Calculated properties

According to transition-state theory with Eckart tunneling on PW6B95-D3(BJ)//ωB97X-D3(BJ), the gas-phase chlorination of molybdenocene dihydride by SiCl4 to Cp2Mo(H)Cl, with SiHCl3 as coproduct (remark: not checked against measurements) has a log10 of the high-pressure-limit rate constant (cm³ molecule⁻¹ s⁻¹) at 100 °C of -32.3, a log10 of the high-pressure-limit rate constant (cm³ molecule⁻¹ s⁻¹) at 200 °C of -28.6, a log10 of the high-pressure-limit rate constant (cm³ molecule⁻¹ s⁻¹) at 300 °C of -26.3 and a log10 of the high-pressure-limit rate constant (cm³ molecule⁻¹ s⁻¹) at 400 °C of -24.6.
At the RPBE//rev-vdW-DF2 level, the surface reaction HCOOH(ads) + O(ads) → HCOO(ads) + OH(ads) on Ru(10-15) bearing 8.9 preadsorbed O per nm² (A = 1.35 nm²) (remark: not checked against measurements; the layer rearranges into a higher form than its reference, and a lower one may exist; the search may have missed a lower arrangement of the layer) shows a reaction energy with each species adsorbed separately of -0.76 eV.
At the r²SCAN+rVV10 level, the reaction CH3* + H* → CH4(g) (recombinative desorption) at two bonded surface atoms (In-CH3 and N-H) on otherwise uncovered (10-10) surface of InN (surface supercell of 1.61 nm²) shows a q_B(reacting In, TS) of 1.55 e, a q_B(reacting N, TS) of -1.50 e, a q_B(reacting H, TS) of 0.35 e and a q_B(reacting C, TS) of -0.41 e.
At the r²SCAN on HSE06 geometries level, a tantalum atom occupying a zirconium lattice site complexed with an yttrium atom occupying a zirconium lattice site (Ta(Zr)–Y(Zr)) in monoclinic zirconia (charge -1, spin 1/2, about C1 symmetry, nucleus: O with 1 Ta at 2.03 Å and 2 Zr at 2.09 to 2.15 Å, 2.03 Å from the atom with the most spin) shows a ¹⁷O quadrupole coupling constant of -1.50 MHz and a site spin magnetisation (Voronoi-cell integration) of 0.028 electrons.
According to optB88-vdW//rev-vdW-DF2, the reaction Si3H8* → SiH3SiH2* + SiH3* on Ru/Si-terminated CsCl-type RuSi(110) precovered with 2.1 tmm per nm² (0.97 nm² cell, tmm: trimethylenemethane) (remark: the same calculation in rev-vdW-DF2 missed its lab check on clean surfaces' barriers; the barrier may be far too high, as the path may not begin at the reactant's lowest pose; the layer rearranges into a higher form than its reference, and a lower one may exist) has an E_TS relative to the gas-phase reactant of -1.49 eV.
According to r²SCAN+rVV10, the Cu(111)/double-layer graphene coincidence interface containing In (one solute atom per 0.66 nm², matched at 12:13 surface cells, rotated by 16.1°, graphene strained by -1.5% and -1.5%) (remark: the same calculation in r2SCAN missed its lab check; an idealized interface, with no sites tried inside the graphene) has a Rice-Wang strengthening energy η per solute atom (η < 0 for embrittlement, solute on the graphene side after separation) of 2.56 eV and a ΔW_sep per area, solute on the graphene fracture surface of 0.62 J/m2.
At the DFT (r2SCAN) level, GaSb:Si (F-43m, N_Si = 2.7×10²⁰ cm⁻³, 1.56% of Ga sites) (periodic dopant array, charge state q = 0, cell fixed to the undoped r2SCAN+rVV10 lattice, no SOC) (remark: the same calculation in HSE06 missed its lab check) shows a band-filling shift of the absorption edge for as many electrons in the rigid bands of the dopant-free host of 0.456 eV, a m*_opt (undoped host, rigid bands, same electron concentration) of 0.153 mₑ and a bare plasma energy for the same number of electrons in the rigid bands of the undoped host of 1.58 eV.
According to a mean-field microkinetic model on RPBE//rev-vdW-DF2 (worse than guessing on published processes), thermal ALD of MoSi2 on Mo/Si-terminated tetragonal MoSi2(110) from Mo(N(CH3)2)4, then SiH3N(CH3)2 (doses: 10 Pa for 2 s then 100 Pa for 10 s, with 5 s purges) (remark: this model missed its lab check; growth from the precursor alone may be false; the model has no sink for the precursor's carbon, so any that stays limits growth; saturation is unsure, as dense layers rebuild the surface; no growth of MoSi2, with solid C favoured; that may be false, as this functional puts deposition too far uphill) has a net Mo GPC at 200 °C of 0.00 atoms/nm² and a net Si GPC at 200 °C of 0.00 atoms/nm².
At the hybrid DFT (HSE06) level, a manganese atom occupying a gallium lattice site complexed with a missing nitrogen atom (Mn(Ga)–v(N)) in gallium nitride (charge +3, spin 2, about Cs symmetry, nucleus: Mn with 3 N at 1.88 to 1.91 Å, part of the defect and with the most spin) (remark: not checked against measurements) shows a manganese-55 quadrupolar coupling constant of -108 MHz and a η of 0.84.
At the PBEsol on r²SCAN+rVV10 geometries level, a free-standing (110) film of 6 cation layers cut from rutile (P42/mnm) TiO2 (2×1 cell, bare, doped with 2 Nd for Ti and 1 O vacancy per 38 Å² cell, dopants in the middle layers) (remark: not checked against measurements) shows a solution energy (taking up hexagonal Nd2O3 and giving off rutile TiO2) of 0.470 eV per Nd and an absolute difference in vacuum-level step between the doped and undoped films of 0.45 eV.
At the PBE0-D3(BJ)//ωB97X-D3(BJ) level, the gas-phase ion-pair formation e⁻ + SbH(tBu)2 → SbH(tBu)⁻ + tBu⁺ + e⁻ (remark: not checked against measurements) shows a thermochemical reaction threshold ΔE(0 K) of 7.48 eV.
According to r²SCAN+rVV10, the reaction Ga* + F* + Zn(C2H5)2(g) → Ga(C2H5)* + ZnF(C2H5)(g) at a top Ga atom (originally bonded to 6 F) on sixfold-coordinated site on GaF3(01-12) (cell area 2.01 nm²) (remark: not checked against measurements; a state may be metastable) has a reaction energy for uptake of the ligand of -0.54 eV.